Simulation summary

When a nanosheet of bismuth bromide (C2/m, no. 12) (1 layer) is calculated with PBEsol+D3(BJ), the electron affinity (EA) is 4.25 eV.
When Ti2SnSiO8 (I-4m2, no. 119) is calculated with DFT (PBEsol), the E_form is -2.45 eV per atom.
We ran DFT (LDA) on a nanosheet of zirconium molybdate (P-3m1, no. 164) (2 layers) and found that its electron affinity (EA) is 5.92 eV.
When a neutral Ag vacancy in rock-salt AgCl (Fm-3m) (32-atom cell, Cl-rich) is calculated with DFT (PBE), the E_f is -0.55 eV.
When α-rhodium(III) oxide(0001) (7.0 Å film) is calculated with DFT (PBE), the surface energy γ is 1.15 J/m2.
When marcasite iron ditelluride (Pnnm, no. 58) is calculated with DFT (PBEsol) (remark: doubtful: the gap is so narrow that the bands may be crossed or inverted), the theoretical direct gap Eg,dir is 0.594 eV.
We ran DFT (r2SCAN) on the (10-10) facet of breithauptite (nickel antimonide) (P63/mmc, no. 194) (13.7 Å film) (remark: doubtful: it includes the strain energy of another functional's geometry) and found that its surface energy γ is 0.87 J/m2.
We ran hybrid DFT (HSE06) on a sheet of CdI2-type MgBr2 (P-3m1) (4 layers) and found that its electron affinity (EA) is 2.36 eV.